According to DFT-LDA, the anatase polymorph of TiO₂ with 1 O-site vacancy and substitution of 2 Ti by Lu per 8 formula units (lowest arrangement found, stress-free) (remark: the same calculation in r2SCAN+rVV10 missed its lab check; the anatase cell is probably only metastable; the anatase cell is partly reconstructed; these methods wrongly put other TiO2 phases below rutile) has an E_rel (rutile reference) of -59.3 meV per formula unit. According to HSE06 on r2SCAN+rVV10 geometries, TiO₂ in the α-PbO₂ structure with 2 Ti replaced by Bi and 1 oxygen vacancy in a cell of 8 formula units (lowest arrangement found, stress-free) (remark: the same calculation in r2SCAN+rVV10 missed its lab check; the α-PbO2-type cell is probably only metastable; the α-PbO2-type cell is partly reconstructed; these methods wrongly put other TiO2 phases below rutile; the α-PbO2-type cell's phonons weren't tested) has an E_rel (rutile reference) of -88.4 meV per formula unit. According to HSE06 on r2SCAN+rVV10 geometries, anatase-type TiO₂ doped with 1 Ti-site Al and 1 O-site Cl per 8 formula units (lowest arrangement found, stress-free) (remark: the same calculation in r2SCAN+rVV10 missed its lab check; these methods wrongly put other TiO2 phases below rutile) has an E_rel (rutile reference) of -12.3 meV per formula unit. According to r2SCAN+rVV10, anatase TiO2 with 1 Zr for Ti in 16 formula units (stress-free) (remark: this method missed its lab check; these methods wrongly put other TiO2 phases below rutile) has an E_rel (rutile reference) of -3.5 meV per formula unit. At the DFT-LDA level, anatase-type TiO₂ doped with 1 Ti-site Sb and 1 O-site N per 8 formula units (lowest arrangement found, stress-free) (remark: the same calculation in r2SCAN+rVV10 missed its lab check; these methods wrongly put other TiO2 phases below rutile) shows an E_rel (rutile reference) of 5.7 meV per formula unit. At the r2SCAN+rVV10 level, brookite TiO2 with 1 Hf for Ti in 8 formula units (stress-free) (remark: this method missed its lab check; these methods wrongly put other TiO2 phases below rutile; the brookite cell's phonons weren't tested) shows an E_rel (rutile reference) of -20.3 meV per formula unit. At the HSE06 on r2SCAN+rVV10 geometries level, Si-substituted anatase TiO₂ (3 Si on Ti sites per 8 formula units) (one quasi-random cell, stress-free) (remark: the same calculation in r2SCAN+rVV10 missed its lab check; these methods wrongly put other TiO2 phases below rutile) shows an E_rel (rutile reference) of -18.2 meV per formula unit. At the r2SCAN+rVV10 level, the anatase polymorph of TiO₂ with 1 O-site vacancy and substitution of 2 Ti by Gd per 12 formula units (lowest arrangement found, stress-free) (remark: this method missed its lab check; the rutile cell is partly reconstructed; the rutile cell can't hold a distortion that may lower it; the anatase cell is partly reconstructed; these methods wrongly put other TiO2 phases below rutile) shows an E_rel (rutile reference) of -64.1 meV per formula unit. According to HSE06 on r2SCAN+rVV10 geometries, the anatase polymorph of TiO₂ with 1 O-site vacancy and substitution of 2 Ti by In per 8 formula units (lowest arrangement found, stress-free) (remark: the same calculation in r2SCAN+rVV10 missed its lab check; the anatase cell is probably only metastable; the anatase cell is partly reconstructed; these methods wrongly put other TiO2 phases below rutile) has an E_rel (rutile reference) of 10.0 meV per formula unit. According to r2SCAN+rVV10, α-PbO2-type TiO2 with 1 Mg for Ti and 1 O vacancy in 12 formula units (lowest arrangement found, stress-free) (remark: this method missed its lab check; these methods wrongly put other TiO2 phases below rutile; the α-PbO2-type cell's phonons weren't tested) has an E_rel (rutile reference) of -10.1 meV per formula unit. According to r2SCAN+rVV10, an α-PbO₂-type TiO₂ supercell of 12 formula units with 2 Ti replaced by Mg and another 4 by Ta (lowest arrangement found, stress-free) (remark: this method missed its lab check; these methods wrongly put other TiO2 phases below rutile; the α-PbO2-type cell's phonons weren't tested) has an E_rel (rutile reference) of -19.2 meV per formula unit. At the DFT-LDA level, α-PbO2-type TiO2 with 1 S for O in 8 formula units (stress-free) (remark: the same calculation in r2SCAN+rVV10 missed its lab check; functionals give different forms of the α-PbO2-type cell; these methods wrongly put other TiO2 phases below rutile; the α-PbO2-type cell's phonons weren't tested) shows an E_rel (rutile reference) of -32.3 meV per formula unit. At the HSE06 on r2SCAN+rVV10 geometries level, Zr-substituted anatase TiO₂ (1 Zr on Ti sites per 8 formula units) (stress-free) (remark: the same calculation in r2SCAN+rVV10 missed its lab check; these methods wrongly put other TiO2 phases below rutile) shows an E_rel (rutile reference) of -93.4 meV per formula unit. According to DFT-LDA, brookite TiO2 with 2 Al for Ti and 2 Sb for Ti in 8 formula units (lowest arrangement found, stress-free) (remark: the same calculation in r2SCAN+rVV10 missed its lab check; these methods wrongly put other TiO2 phases below rutile; the brookite cell's phonons weren't tested) has an E_rel (rutile reference) of 81.5 meV per formula unit. At the HSE06 on r2SCAN+rVV10 geometries level, anatase TiO2 with 2 Lu for Ti and 1 O vacancy in 16 formula units (lowest arrangement found, stress-free) (remark: the same calculation in r2SCAN+rVV10 missed its lab check; the rutile cell can't hold a distortion that may lower it; these methods wrongly put other TiO2 phases below rutile) shows an E_rel (rutile reference) of -74.7 meV per formula unit. At the DFT (PBEsol) level, anatase TiO2 with 1 Be for Ti and 1 W for Ti in 8 formula units (lowest arrangement found, stress-free) (remark: the same calculation in r2SCAN+rVV10 missed its lab check; the rutile cell is partly reconstructed; these methods wrongly put other TiO2 phases below rutile) shows an E_rel (rutile reference) of -10.6 meV per formula unit. According to HSE06 on r2SCAN+rVV10 geometries, an α-PbO₂-type TiO₂ supercell of 8 formula units with 1 Ti replaced by Gd and another 1 by Ta (lowest arrangement found, stress-free) (remark: the same calculation in r2SCAN+rVV10 missed its lab check; the α-PbO2-type cell is partly reconstructed; these methods wrongly put other TiO2 phases below rutile; the α-PbO2-type cell's phonons weren't tested) has an E_rel (rutile reference) of -66.4 meV per formula unit. At the DFT (PBEsol) level, anatase-type TiO₂ doped with 2 Ti-site Al and 2 O-site Cl per 8 formula units (lowest arrangement found, stress-free) (remark: the same calculation in r2SCAN+rVV10 missed its lab check; these methods wrongly put other TiO2 phases below rutile) shows an E_rel (rutile reference) of -18.4 meV per formula unit. At the DFT (PBEsol) level, an anatase TiO₂ supercell of 8 formula units with 4 Ga and 4 Ta substituting for Ti (lowest arrangement found, stress-free) (remark: the same calculation in r2SCAN+rVV10 missed its lab check; these methods wrongly put other TiO2 phases below rutile) shows an E_rel (rutile reference) of -8.7 meV per formula unit. According to DFT-LDA, Pb-substituted anatase TiO₂ with 2 Pb on the Ti sublattice and 2 vacancies on the O sublattice per 8 f.u. (lowest arrangement found, stress-free) (remark: the same calculation in r2SCAN+rVV10 missed its lab check; the rutile cell is probably only metastable; the rutile cell is partly reconstructed; the anatase cell is probably only metastable; these methods wrongly put other TiO2 phases below rutile) has an E_rel (rutile reference) of -67.7 meV per formula unit. According to DFT (PBEsol), anatase-type TiO₂ doped with 1 Ti-site Dy and 1 O-site F per 8 formula units (lowest arrangement found, stress-free) (remark: the same calculation in r2SCAN+rVV10 missed its lab check; the anatase cell is probably only metastable; these methods wrongly put other TiO2 phases below rutile) has an E_rel (rutile reference) of -80.3 meV per formula unit. At the DFT-LDA level, α-PbO2-type TiO2 with 1 Nd for Ti and 1 F for O in 8 formula units (lowest arrangement found, stress-free) (remark: the same calculation in r2SCAN+rVV10 missed its lab check; the rutile cell is partly reconstructed; the α-PbO2-type cell is partly reconstructed; these methods wrongly put other TiO2 phases below rutile; the α-PbO2-type cell's phonons weren't tested) shows an E_rel (rutile reference) of -83.6 meV per formula unit. According to DFT (PBEsol), anatase-type TiO₂ doped with 2 Ti-site Sb and 2 O-site N per 8 formula units (lowest arrangement found, stress-free) (remark: the same calculation in r2SCAN+rVV10 missed its lab check; these methods wrongly put other TiO2 phases below rutile) has an E_rel (rutile reference) of -6.8 meV per formula unit. At the DFT (PBEsol) level, an α-PbO₂-type TiO₂ supercell of 16 formula units with 1 Ti replaced by Al and another 1 by Sb (lowest arrangement found, stress-free) (remark: the same calculation in r2SCAN+rVV10 missed its lab check; these methods wrongly put other TiO2 phases below rutile; the α-PbO2-type cell's phonons weren't tested) shows an E_rel (rutile reference) of -6.3 meV per formula unit. At the r2SCAN+rVV10 level, α-PbO₂-like TiO₂ with Ce occupying 4 of the Ti sites in 8 formula units (one quasi-random cell, stress-free) (remark: this method missed its lab check; the rutile cell is partly reconstructed; the α-PbO2-type cell is probably only metastable; the α-PbO2-type cell is partly reconstructed; these methods wrongly put other TiO2 phases below rutile; the α-PbO2-type cell's phonons weren't tested) shows an E_rel (rutile reference) of -161.3 meV per formula unit. According to DFT (PBEsol), anatase-type TiO₂ doped with 2 Ti-site In and 2 O-site F per 8 formula units (lowest arrangement found, stress-free) (remark: the same calculation in r2SCAN+rVV10 missed its lab check; these methods wrongly put other TiO2 phases below rutile) has an E_rel (rutile reference) of -3.8 meV per formula unit. At the DFT-LDA level, an α-PbO₂-type TiO₂ supercell of 16 formula units with 1 Ti replaced by Sc and another 1 by Ta (lowest arrangement found, stress-free) (remark: the same calculation in r2SCAN+rVV10 missed its lab check; these methods wrongly put other TiO2 phases below rutile; the α-PbO2-type cell's phonons weren't tested) shows an E_rel (rutile reference) of -32.0 meV per formula unit. According to HSE06 on r2SCAN+rVV10 geometries, Hf-substituted anatase TiO₂ (2 Hf on Ti sites per 8 formula units) (one quasi-random cell, stress-free) (remark: the same calculation in r2SCAN+rVV10 missed its lab check; these methods wrongly put other TiO2 phases below rutile) has an E_rel (rutile reference) of -92.0 meV per formula unit. At the r2SCAN+rVV10 level, anatase-type TiO₂ doped with 1 Ti-site Sr and 2 O-site F per 8 formula units (lowest arrangement found, stress-free) (remark: this method missed its lab check; these methods wrongly put other TiO2 phases below rutile) shows an E_rel (rutile reference) of -116.0 meV per formula unit. At the r2SCAN+rVV10 level, α-PbO₂-like TiO₂ with Sn occupying 1 of the Ti sites in 16 formula units (stress-free) (remark: this method missed its lab check; these methods wrongly put other TiO2 phases below rutile; the α-PbO2-type cell's phonons weren't tested) shows an E_rel (rutile reference) of -29.5 meV per formula unit. At the r2SCAN+rVV10 level, an anatase TiO₂ supercell of 16 formula units with 1 Al and 1 Ta substituting for Ti (lowest arrangement found, stress-free) (remark: this method missed its lab check; these methods wrongly put other TiO2 phases below rutile) shows an E_rel (rutile reference) of 12.4 meV per formula unit. At the DFT-LDA level, an anatase TiO₂ supercell of 8 formula units with 4 Al and 4 Sb substituting for Ti (lowest arrangement found, stress-free) (remark: the same calculation in r2SCAN+rVV10 missed its lab check; these methods wrongly put other TiO2 phases below rutile) shows an E_rel (rutile reference) of 227.0 meV per formula unit.